Calculated properties

β-cuprous azide (001) was studied in r2SCAN+rVV10, where its surface energy equals 0.25 J/m².
Within r²SCAN, Ni6Pr2La3Ba (001) (P21/m, no. 11) (spin polarisation off) is found to have a surface energy of 0.28 J/m².
Within r²SCAN, the (101) surface of ErPt (Pnma) is found to have a surface energy of 1.37 J/m².
RhCeGe (101) (Pnma, no. 62) was studied in r²SCAN, where its surface energy equals 0.91 J/m².
Within r²SCAN, the (010) surface of CaGe (Cmcm) is found to have a surface energy of 0.53 J/m².
Within r2SCAN+rVV10, Cu2ZrP2 (0001) (P-3m1, no. 164) is found to have a surface energy of 0.96 J/m².
Hf3CsH4Te2 (001) (P4/mmm, no. 123) was studied in r2SCAN+rVV10, where its surface energy equals 0.27 J/m².
The (10-17) surface of Ba2CuO2Cl (R-3m) was studied in r2SCAN+rVV10, where its surface energy equals 0.58 J/m².
Within r²SCAN, the (001) surface of Cs2Zr11NbTe8 (Cmmm) is found to have a surface energy of 0.21 J/m².
defect chalcopyrite mercury gallium sulfide (103) was studied in r2SCAN+rVV10, where its surface energy equals 0.69 J/m².
Ac3Sr (111) (Pm-3m, no. 221) was studied in PBE, where its surface energy equals 0.57 J/m².
The (310) surface of Ba2Pd6Sb (C2/m) was studied in r²SCAN, where its surface energy equals 0.86 J/m².
Within PBE, TaBaSe3 (10-10) (P63/mmc, no. 194) is found to have a surface energy of 0.17 J/m².
YbCs2I4 (110) (I4/mmm, no. 139) was studied in r2SCAN+rVV10 (remark: may be polar), where its surface energy equals 0.40 J/m².
matlockite-type barium fluoride iodide (001) (P4/nmm, no. 129) was studied in r2SCAN+rVV10, where its surface energy equals 0.19 J/m².
Within r²SCAN, Hf4CP (0001) (R3m, no. 160) is found to have a surface energy of 1.90 J/m².
RhBiTe (10-1) (Pc, no. 7) was studied in r2SCAN+rVV10, where its surface energy equals 0.93 J/m².
Within r2SCAN+rVV10, CrLaSe3 (101) (Pnma, no. 62) (remark: may be polar) is found to have a surface energy of 1.02 J/m².
Pt2ErSi2 (103) (I4/mmm, no. 139) was studied in r²SCAN, where its surface energy equals 1.32 J/m².
Within r2SCAN+rVV10, IrSr3C (010) (Cmcm, no. 63) is found to have a surface energy of 0.40 J/m².
Within r2SCAN+rVV10, CuBa2O2Br (0001) (R-3m, no. 166) is found to have a surface energy of 0.58 J/m².
The (100) surface of LaThRu2 (Pm-3m) was studied in r2SCAN+rVV10, where its surface energy equals 1.30 J/m².
PtPd2Ac2Ra (010) (Cmcm, no. 63) was studied in r2SCAN+rVV10, where its surface energy equals 0.33 J/m².
Within r²SCAN, Al12As (0001) (R-3m, no. 166) is found to have a surface energy of 0.27 J/m².
Pt2SrSb2 (100) (P4/nmm, no. 129) was studied in r²SCAN, where its surface energy equals 0.60 J/m².
Ta2La3N6 (001) (I4/mmm, no. 139) was studied in r²SCAN, where its surface energy equals 1.09 J/m².
Within r2SCAN+rVV10, TlPt3 (111) (Pm-3m, no. 221) is found to have a surface energy of 1.46 J/m².
Cu2Mg (111) (Fd-3m, no. 227) was studied in r²SCAN, where its surface energy equals 1.41 J/m².
IrCoNa2S4 (01-14) (P-3m1, no. 164) (spin polarisation off) was studied in r2SCAN+rVV10, where its surface energy equals 0.82 J/m².
Within PBE, LiRb4SiO4 (130) (I-4, no. 82) is found to have a surface energy of 0.05 J/m².
The (211) surface of phi-AgIn2 (I4/mcm) was studied in PBE, where its surface energy equals 0.50 J/m².
Mo5N6 (10-10) (P63/mcm, no. 193) was studied in r²SCAN, where its surface energy equals 2.79 J/m².